First-principles data

Crystal  Space group  Functional  Remark  BaAuSn–SrAuSn mixing energy (P63/mmc endmembers as reference) [meV per atom]
Au2BaSn2Sr  Imm2, No. 44  DFT (PBEsol)  doubtful: the cell and its end members may not have kept one structure  15.77